Calculated properties

DFT-r2SCAN predicts that TlCuSe2 (space group P-4m2) has a formation energy of -0.3 eV per atom. In experiments on TlCuSe2 (I-42d), the formation enthalpy is -97.2 kJ/mol, or -0.252 eV/atom (298 K, EMF).
DFT-HSE06 predicts that GaSb2O4Br (space group P4/mmm) has a formation energy of -1.2 eV per atom.
MS-PBEl gives Ga2STe2 (space group I4_1md) a formation energy of -0.4 eV per atom.
DFT-r2SCAN predicts that MgCa2Se3 (space group Cc) has a formation energy of -1.8 eV per atom.